First-principles data

Calculations on cubic CuMgRhSc (space group F-43m, No. 216) with r2SCAN yield an elastic stiffness C11 of 137 GPa, an elastic stiffness C12 of 97.2 GPa and an elastic stiffness C44 of 48.4 GPa.